Simulation summary

| formula | space group | system | theory | result | lab value |
|---|---|---|---|---|---|
| BiScTe3 | R3m | isolated sheet, 2-layer stack | PET-OMat-S+D3(BJ) (machine-learned potential) | cleaving energy 0.6 J/m² | - |
| L12 AgPt3 | Pm-3m | - | r²SCAN | cell length a 3.969 angstrom | a = 3.89 Å (L1_2) |